{"compound": "triclinic Cd2HgS2Se", "space_group": "P1", "method": "HLE16", "calculated smallest valence-to-conduction band gap at the same k-point [eV]": 1.381}